boron interstitial in amorphous W<sub>4</sub>N, starting positions at the largest voids, after relaxation, mean over sites / DFT (r2SCAN) (remark: a learned potential made the glass) / Bader charge of B at its equilibrium site: -0.65 e / atomic volume of B at its relaxed site from Bader analysis: 8.7 Å3 / magnetic moment of B at rest: 0 μB / nearest-neighbour distance from B at its equilibrium position: 1.92 angstrom
h-BN in P6<sub>3</sub>/mmc, vacancy–carbon defect pair (V<sub>N</sub>–C<sub>B</sub>), at the experimental lattice parameters, charge state -2 / DFT (r2SCAN) / q<sub>Bader</sub>(B) for one atom 2.5 Å from the defect center (lower of 2 distinct values at this distance): 2.17 e / Bader charge on a single B atom at 2.5 Å from the defect centre, the higher of 2 distinct values there: 2.24 e / net Bader charge of one nitrogen atom located 2.7 Å from the centre of the defect: -2.22 e / net Bader charge of one nitrogen atom located 2.9 Å from the centre of the defect: -2.20 e / net Bader charge of one boron atom located 3.0 Å from the centre of the defect: 2.08 e / net Bader charge of one boron atom located 3.2 Å from the centre of the defect: 2.19 e